First-principles data

monoclinic AlInAsSb [#8], neutral As antisite on the In site (next to 4 Sb), 32-atom cell, from the pure elements by r²SCAN => ΔE_f 1.42 eV
cubic AlNiRuTi [#216], neutral Al antisite on the Ni site, 32-atom cell, from the pure elements by r²SCAN => ΔE_f 0.61 eV
Bi3Te2Se [P-3m1], neutral Se vacancy, 36-atom cell, from the pure elements by HSE (remark: doubtful: it includes the strain energy of another functional's geometry) => ΔE_f 2.09 eV
monoclinic Mo₃TaSe₄Te₄ [#8], neutral Mo vacancy (site 1 of 3), 24-atom cell, from the pure elements by HSE (remark: doubtful: it includes the strain energy of another functional's geometry) => ΔE_f 4.04 eV